Calculated properties

Within DFT (r2SCAN), TiWB₄ (titanium tungsten boride) [Immm, No. 71] is found to have a net magnetization of 0.00 μB/atom.

Within hybrid DFT (HSE06), CsTaO3 [Pmma] is found to have a calculated Eg of 3.96 eV.

Within r2SCAN+rVV10, H₂P₂Pt [P2₁/c, No. 14] is found to have a crystallographic density Dx of 6.35 g/cm³, a formation energy with respect to competing phases of 94 meV atom⁻¹ and an E_coh of 3.96 eV atom⁻¹.

LiPtSb (lithium platinum antimonide) [F4̄3m, No. 216] was studied in DFT (r2SCAN), where its volume-normalized absorption cross-section of a small spherical particle in water, averaged over λ = 700–1350 nm equals 2.2 μm² per μm³ and its volume-normalized absorption cross-section of a small spherical particle in water, averaged over λ = 400–700 nm equals 47.2 μm² per μm³.

Li4H3 [P-3m1] was studied in DFT (r2SCAN), where its photon-energy span of the optically clear window above the lowest-lying plasmon mode equals 2.58 eV, its width of the photon-energy range with indefinite permittivity equals 1.71 eV, its C* (CIE L*C*h) equals 49, its L* equals 47, its colour coordinate a* equals 45 and its b* value equals 21.

Within r2SCAN, averaged at 300 K, calcite-type BInO₃ [R3̄c, No. 167] is found to have an average hole effective mass of 1.82 m₀.

Within r2SCAN+rVV10, BaPd2P2 [I4/mmm] is found to have a net magnetization of 0.00 μB/atom.

CsHSe [P4/nmm, No. 129] was studied in the Bethe-Salpeter equation (on r2SCAN's bands), where its Eb^BSE (lowest singlet exciton) equals 0.735 eV and its singlet–triplet exchange splitting of the lowest exciton equals 409.3 meV.

CsRbSnO₂ (cesium rubidium tin oxide) [P2₁/m, No. 11] was studied in hybrid DFT (HSE06), where its calculated min. direct gap equals 2.55 eV.

the Rb-Au-Sn compound Rb₃AuSn₄ [Pmmn, No. 59] was studied in DFT (r2SCAN) (remark: or more), where its maximum eigenvalue of the hole effective-mass tensor equals 50 m₀.

ClCsI [I4/mmm, No. 139] was studied in r2SCAN+rVV10 (remark: without LO-TO splitting), where its top zone-centre optical mode equals 193 cm⁻¹.

N₂PTl [I4̄2d, No. 122] was studied in hybrid DFT (HSE06), where its calculated min. direct gap equals 2.54 eV and its calculated band gap with SOC equals 1.75 eV.

Ca2ScSbO6 [P21/c] was studied in DFT (r2SCAN), where its crystallographic density Dx equals 4.68 g/cm³, its formation energy with respect to competing phases equals -54 meV atom⁻¹ and its E_coh equals 5.74 eV atom⁻¹.

RbNaTe (rubidium sodium telluride) [P6₃/mmc, No. 194] was studied in HSE06+D3, where its average volume per atom equals 32.4 Å^3/atom.

pyrochlore Lu2Ge2O7 [Fd-3m] was studied in DFT (r2SCAN), where its electron effective mass m* equals 0.34 m₀.

Within a calculation of effective masses (r2SCAN on HSE06's structure, without spin-orbit coupling), TlGaS2 [C2/c] is found to have a r²SCAN mean hole effective mass mh* of 1.00 m₀, a conduction-band density of states effective mass of 0.50 m₀, a lightest principal electron mass of 0.32 m₀, a largest principal value of the conduction-band effective mass tensor of 0.67 m₀, an energy separation to the next conduction band at the CBM of 1.62 eV and a m*_DOS,h of 1.69 m₀.